Simulation summary

crystal	space group	theory	result
FeHfF6	Immm	r2SCAN+U	splitting between the top valence band and the next same-spin band 2.19 eV
zinc manganese telluride Zn$_{3}$MnTe$_{4}$	P-43m	r2SCAN+rVV10	splitting between the top valence band and the next same-spin band 0.00 eV
strontium cobalt oxide Sr$_{6}$Co$_{4}$O$_{13}$	C2/m	r2SCAN+U	splitting between the top valence band and the next same-spin band 0.00 eV
francium vanadium molybdenum oxide FrVMo$_{2}$O$_{8}$	P-3m1	r2SCAN+U	splitting between the top valence band and the next same-spin band 0.06 eV
Na2VOF4	C2/c	r2SCAN+U	splitting between the top valence band and the next same-spin band 0.00 eV; energy distance to the opposite-spin VBM 2.53 eV
bismuth iron titanium oxide Bi$_{2}$FeTiO$_{6}$	Pm	r2SCAN+U	splitting between the top valence band and the next same-spin band 1.24 eV
sodium manganese titanium sulfide Na$_{2}$Mn$_{2}$TiS$_{6}$	C2/m	r²SCAN	splitting between the top valence band and the next same-spin band 0.03 eV
Sr3NiGe2O8	P-3m1	r2SCAN+U	splitting between the top valence band and the next same-spin band 0.07 eV
Fe$_{3}$O$_{2}$(BO$_{3}$) ludwigite	Pnma	r2SCAN+U	splitting between the top valence band and the next same-spin band 0.00 eV
C14H32B2CoO18	P-1	r2SCAN+rVV10	splitting between the top valence band and the next same-spin band 0.12 eV; energy distance to the opposite-spin VBM 0.93 eV
LaMnGeO5	P-1	r2SCAN+U	splitting between the top valence band and the next same-spin band 0.12 eV
rubidium barium chromium fluoride RbBaCrF$_{6}$	Imma	r2SCAN+U	splitting between the top valence band and the next same-spin band 0.00 eV; energy distance to the opposite-spin VBM 1.46 eV
Tl2PbFeBr6	P-1	r2SCAN+U+rVV10	splitting between the top valence band and the next same-spin band 0.00 eV
GdRuO4	C2/c	r²SCAN	splitting between the top valence band and the next same-spin band 0.05 eV
ordered Mg$_{0.75}$Zn$_{0.25}$V$_{2}$O$_{4}$	C2	r2SCAN+U	splitting between the top valence band and the next same-spin band 0.00 eV
lead manganese oxide Pb$_{2}$Mn$_{2}$O$_{5}$	Pnma	r2SCAN+U	splitting between the top valence band and the next same-spin band 0.02 eV
Li$_{2}$Fe(AsO$_{4}$)(CO$_{3}$)	P2$_{1}$/m	r2SCAN+U	splitting between the top valence band and the next same-spin band 0.01 eV
thallium scandium neptunium selenide Tl$_{4}$Sc$_{3}$NpSe$_{8}$	R-3m	r2SCAN+rVV10	splitting between the top valence band and the next same-spin band 0.00 eV
cesium rhodium neptunium sulfide Cs$_{2}$Rh$_{2}$NpS$_{6}$	C2/m	r2SCAN+rVV10	splitting between the top valence band and the next same-spin band 0.09 eV
Na4NiPd3O8	C2/m	r2SCAN+U	splitting between the top valence band and the next same-spin band 0.03 eV
BaLaFeNbO$_{6}$	I-4	r2SCAN+U	splitting between the top valence band and the next same-spin band 1.16 eV
BaAuF6	P-1	r²SCAN	splitting between the top valence band and the next same-spin band 1.21 eV
K2CaMnBr6	R-3	r2SCAN+U+rVV10	splitting between the top valence band and the next same-spin band 0.00 eV
ordered Sr$_{0.5}$Ca$_{0.5}$CuO$_{2}$	I4/mmm	r²SCAN	splitting between the top valence band and the next same-spin band 0.98 eV
Sr$_{2}$CuSi$_{2}$O$_{7}$	P-42$_{1}$m	r²SCAN	splitting between the top valence band and the next same-spin band 0.00 eV
neodymium terbium bromide NdTbBr$_{5}$	P2$_{1}$/m	r2SCAN+rVV10	splitting between the top valence band and the next same-spin band 0.00 eV
Ca$_{2}$LaCu$_{2}$GaO$_{7}$	Ima2	r²SCAN	splitting between the top valence band and the next same-spin band 0.00 eV
CsGdSeS	P6$_{3}$mc	r2SCAN+rVV10	splitting between the top valence band and the next same-spin band 0.00 eV
RaLaCrTiO$_{6}$	F-43m	r2SCAN+U	splitting between the top valence band and the next same-spin band 0.25 eV
ZnFeI4	I-4	r2SCAN+U+rVV10	splitting between the top valence band and the next same-spin band 0.05 eV
CePO4	P21/c	r2SCAN+U	splitting between the top valence band and the next same-spin band 0.00 eV; energy distance to the opposite-spin VBM 2.43 eV
BiMnGeO$_{5}$	C2/c	r2SCAN+U	splitting between the top valence band and the next same-spin band 0.00 eV